DFT results

According to PBE, ScAlGaN₃ (P3m1) has a lowest zone-centre optic mode frequency (negative when imaginary) of 142.6 cm^-1.